{"formula": "YPtBi", "sg": "F4̄3m, no. 216", "xc": "r²SCAN", "energy given off on taking up N2 [eV per molecule]": 2.11, "mass that the first step takes up as N2 [%]": 2.4}